First-principles data

| Crystal | Space group | System | Method | Remark | Result |
|---|---|---|---|---|---|
| Sr2MgSe3 | P-3m1 | - | AM05 | - | computed smallest direct gap 2.251 eV |
| HgZnSeTe | Cc | - | Stillinger-Weber (force field) | - | shear modulus (Hill average) 21.45 GPa; Young's modulus (Hill average) 57.06 GPa; Poisson's ratio (Hill average) 0.330; longitudinal speed of sound in a polycrystal 3.477 km/s; transverse speed of sound in a polycrystal 1.751 km/s; elastic Debye temperature 192.4 K |
| SrCs2I3Cl | Immm | - | HLE17 | - | computed smallest direct gap 5.256 eV |
| ZnSrB2O5 | C2 | - | r2SCAN+D4 | - | computed band gap 4.30 eV |
| Ir3Co | Pm-3m | on the lattice of Ir3Rh | PBEsol | doubtful | mean Fermi velocity 3.551 10⁵ m/s |
| scandium silver sulfide (ScAgS2) | P3m1 | - | PBEsol | - | energy of formation -1.24 eV/atom |
| GeSi5C2 | Amm2 | - | RPA@r2SCAN | - | energy of formation 0.29 eV/atom |
| zirconium molybdenum sulfide (ZrMoS4) | Cm | - | rVV10 | - | lowest optical phonon at the zone centre (negative if imaginary) 102.1 cm⁻¹ |
| NbPtAl2 | Cmmm | - | r2SCAN | - | density of states within about 0.4 eV of the Fermi level 0.419 states/eV per atom |
| wurtzite InP | P63mc | +1.5% uniaxial strain along [1-100], other dimensions held | GFN1-xTB (tight binding) | - | energy relative to the unstrained cell 1.830 meV/atom; uniaxial stress, positive in tension 1.487 GPa |
| Ca6Te2S3Se | C2 | - | r2SCAN | - | static permittivity 12.9 |
| indium tin telluride (InSnTe) | R-3m | - | r2SCAN | doubtful: it includes the strain energy of another functional's geometry | energy of formation -0.30 eV/atom |